Simulation summary

GGA-PBEsol run on monoclinic Mg4La6BC [C2/m] finished: enthalpy of mixing ΔH_mix from the Cmmm end members Mg2La3C and Mg2La3B = 1.079 meV per atom